Within HSE06, oxygen vacancy near the a-ZrO2/a-Al2O3 interface (0.1 Å into the a-Al2O3 from interface 1) (remark: one site in one model; a metastable level; the glass itself may hold the carrier; a nearby site is lower; a lower state of another sort isn't counted; this method missed its lab check) is found to have a 0/-1 trap level above the valence band edge of amorphous ZrO2 of 4.38 eV. oxygen vacancy near the a-ZrO2/a-SiO2 interface (distance to interface 2 = 5.6 Å, in a-SiO2, Si coordination number 2) was studied in TASK (remark: one site in one model; includes a wider rearrangement of the stack; not converged with the cell's size; the same calculation in HSE06 missed its lab check), where its +2/0 trap level above the valence band edge of amorphous ZrO2 equals 2.38 eV.